{"formula": "hexagonal Mg4IrPtIn2", "sg": "P-6m2", "xc": "rev-vdW-DF2", "electronic DOS in a window of about ±0.2 eV centered on the Fermi energy [states/eV per atom]": 0.515}